Computed values

The neutral yttrium self-interstitial (Y_i) in CaYSc2Se4 [#10] (simulation box of 32 atoms) was studied in MS1, where its density of states within about 0.4 eV of the Fermi energy equals 0.499 states/eV per atom.
The neutral boron interstitial (B_i) in Hf2WIrO8 [#65] (relative to the pure elements, supercell of 24 atoms) was studied in vdW-DF-cx (remark: doubtful: it includes the strain energy of another functional's geometry), where its formation energy equals 0.34 eV.
BaPd2Al [R-3m] was studied in r²SCAN+rVV10, where its density of states within about 0.4 eV of the Fermi energy equals 0.426 states/eV per atom.
Within r²SCAN, a RbSnCl2I(110) slab [#2] (13.8 Å slab) is found to have an average nearest-neighbour interatomic distance of 2.753 Å, a z_max − z_min of the slab's atomic positions of 12.82 Å and a shortest interatomic distance d_min of 2.471 Å.
Within HSE06, a FeCoNi2(11-20) slab [#164] (4.9 Å slab) is found to have a total magnetic moment per atom of 1.75 Bohr magnetons per atom.
YbTl3 [#221] was studied in HSEsol (remark: 4f levels left out), where its calculated band gap equals 0.00 eV.
Within HSE06, a CrTiHfN3(11-20) slab [#156] (4.6 Å slab) (remark: not the ground state; doubtful: the cells may be in different spin or electronic states, so their differences needn't come from the stated change) is found to have a WF of 3.66 eV.
a TiVAs(101) slab [#129] (9.5 Å slab) was studied in r²SCAN, where its average nearest-neighbour interatomic distance equals 2.482 Å, its z_max − z_min of the slab's atomic positions equals 8.167 Å and its shortest interatomic distance d_min equals 2.416 Å.
A neutral Co-on-Mn antisite in MnCo4In [F-43m] (24-atom cell) was studied in r²SCAN+rVV10, where its density of states within about 0.4 eV of the Fermi energy equals 0.880 states/eV per atom, its spin polarization near the Fermi level equals -62.26 %, its total spin magnetic moment of the cell equals 41.52 Bohr magnetons and its maximum local spin moment equals 3.823 Bohr magnetons.
Within SevenNet-l3i5 (machine-learned potential), MgCo2B2 [#139] (remark: without LO-TO splitting) is found to have a highest phonon wavenumber at q = 0 (without LO–TO splitting) of 491 cm^-1.
Neutral mercury on the barium site (HgBa) in RbBaHgBi [#216] (simulation box of 32 atoms) was studied in HSE06 (remark: doubtful), where its calculated maximum gap around the Fermi energy equals 0.558 eV.
Within PBEsol, Pd18Tl2In25 [#12] (near configuration) is found to have a density of states within about 0.4 eV of the Fermi energy of 0.276 states/eV per atom and a pair association energy (negative favors association) of -0.019 eV.
Within r²SCAN+rVV10, the (100) surface of MgAg2GeS4 [I-4] (14.1 Å film) is found to have an electron affinity χ of 4.72 eV.
Within HSE06, a substitutional bismuth impurity at the silicon site (BiSi) (site 3 of 3) in Ca2PtPd3Si4 [#21] (substituted fraction x = 1/12) is found to have a substitution energy E_sub of 0.78 eV.
A (100)-oriented slab of YMnSiN (roughly 7 angstroms thick, using the ordered phase's crystallographic axes, outermost manganese atoms replaced by iron) was studied in r²SCAN, where its WF equals 3.84 eV.
a MgGa2(0001) slab [#194] (10.2 Å slab) was studied in mBEEF, where its density of states within about 0.2 eV of the Fermi energy equals 0.371 states/eV per atom.
Within PBEsol, a substitutional tantalum impurity at the hafnium site (TaHf) (site 4 of 4) in Hf4ZrS2Se8 [#156] (substituted fraction x = 1/12) (remark: doubtful: the moment doesn't fit the electron count, so bands are partly filled on this k-mesh) is found to have a calculated HOMO-LUMO gap of 0.000 eV.
a Sc4C2SbTe(11-20) slab [#187] (3.4 Å slab) was studied in HSE06, where its calculated band gap equals 0.00 eV.
AgCd2AlTe4 [#121] was studied in r²SCAN, where its calculated band gap equals 1.38 eV.
Within r²SCAN+D3(BJ)-ATM, a substitutional tin impurity at the titanium site (Sn_Ti) (site 1 of 2) in HfTi2VN4 [#99] (substituted fraction x = 1/8) (remark: doubtful: the cells may be in different spin or electronic states, so their differences needn't come from the stated change) is found to have a density of states within about 0.4 eV of the Fermi energy of 0.418 states/eV per atom.
The (001) surface of LaIrIn2 [Cmcm] (12.2 Å film) was studied in r²SCAN, where its average nearest-neighbour interatomic distance equals 2.809 Å, its z_max − z_min of the slab's atomic positions equals 11.18 Å and its shortest interatomic distance d_min equals 2.749 Å.
a Cd5OS4(100) slab [#119] (8.1 Å slab) was studied in LDA (remark: doubtful: the cells may differ in a second way, such as a distortion that only some of them made, so their differences needn't come from the stated change), where its ionisation energy equals 5.94 eV.
Within HISS, a neutral Zn-on-Sb antisite (site 2 of 3) in Y2ZnSb4 [P-4m2] (28-atom cell) is found to have a density of states within about 0.4 eV of the Fermi energy of 0.221 states/eV per atom.
Within PET-OMat-S (machine-learned potential), TiNi4Cu3 [#139] is found to have a formation energy from the elements of -0.18 eV per atom.
A neutral gold vacancy (VAu) in AuAg3 [#12] (36-atom host supercell, Ag-rich regime) was studied in r²SCAN, where its formation energy equals 0.79 eV.
Within OFR2, a substitutional palladium impurity at the platinum site (PdPt) in Ca2PtAu [#38] (substituted fraction x = 1/6) is found to have a density of states within about 0.4 eV of the Fermi energy of 0.378 states/eV per atom.
SnSi2GeSe8 [#5] was studied in r²SCAN, where its θ_D from elastic constants equals 189.5 K.
Within HSE06, the neutral sodium self-interstitial (Na_i) in Na2TlAs [#11] (relative to the pure elements, supercell of 32 atoms) (remark: doubtful: it includes the strain energy of another functional's geometry) is found to have a formation energy of 0.66 eV.
an Al2CS(110) slab [#122] (10.6 Å slab) was studied in PBEsol, where its calculated band gap equals 1.33 eV.
A neutral gallium vacancy (VGa) in InGa2Al2N5 [#44] (simulation box of 30 atoms) was studied in HSE06, where its calculated maximum gap around the Fermi energy equals 0.959 eV, its calculated HOMO-LUMO gap equals 0.959 eV, its total spin magnetic moment of the cell equals 3 Bohr magnetons and its maximum local spin moment equals 0.614 Bohr magnetons.
a MoGaO3(110) slab [#15] (13.4 Å slab) was studied in PBEsol (remark: not the ground state), where its total magnetic moment per atom equals 0.40 Bohr magnetons per atom.
Within r²SCAN, K2CdPbO4 [#10] is found to have a unit-cell edge length a of 5.890 Å, a lattice constant b of 3.425 Å and a unit cell dimension c of 6.406 Å.